{"formula": "Hf2VPd9", "sg": "P4/mmm", "case": "neutral Pd-on-Hf antisite defect, 24-atom cell", "xc": "PBEsol", "near-Fermi-level density of states (DOS, window half-width ≈ 0.4 eV) [states/eV per atom]": 0.598, "DOS spin polarization near EF [%]": 27.21, "total magnetic moment per cell [μB]": 1.179, "maximum site-projected spin moment [μB]": 0.873}